Formula, Symmetry, System, Method, CBM depth below vacuum [eV]
tetragonal Rb3TiF7, P4/mbm, "(110) surface, half a layer of Rb2F2 termination above Rb, from the bulk band edges", r2SCAN meta-GGA, 2.44
CrNbF6, I4/mmm, "(001) surface, ending in F over CrNbF4, from the bulk band edges", HSE06 hybrid DFT, 3.60
Ba2CaTeO6, Fm-3m, "(110) surface, ending in 2 O over Ba2CaTeO2, from the bulk band edges", r2SCAN meta-GGA, 1.84
Bi2AlSe2BrCl4, P-1, "(101) surface, ending in half a plane of Br over Cl, from the bulk band edges", r2SCAN+rVV10, 5.30